AgAu3Cu3In in P-6m2, pressure: 3 GPa by r2SCAN -> lattice constant a 5.692 Å, lattice constant c 4.447 Å, density 13.36 g/cm³, mean distance to the nearest neighbour 2.758 Å, shortest distance from Au to its first shell of neighbours 2.750 Å, longest distance from Au to its first shell of neighbours 2.926 Å
B4NiSc2 in Ibam by PBEsol -> volume 12.3 Å³ per atom
AuPPd5 in P4/mmm by r2SCAN -> bulk modulus 177 GPa
Br2CsF4Rb in R-3m by r2SCAN -> elastic Debye temperature 167.9 K
Cd2Pb2Se5Sn in R3m, R3m ordering, 12% unlike pairs by r2SCAN -> density 7.264 g/cm³, mean distance to the nearest neighbour 2.940 Å, lattice constant a 4.215 Å, lattice constant c 102.8 Å
Pb2Cd6Se7S in Cm by HSE06 -> energy of formation -0.59 eV per atom
ZnNi3O4 in Pm-3n by CHGNet 0.3.0 (machine-learned potential) -> lowest optical phonon at the zone centre (negative if imaginary) -482.6 cm⁻¹
Cs2F6LiRh in P-3m1, -1% strain applied along the [11-20] axis by DD-r2SCANH -> computed band gap 7.81 eV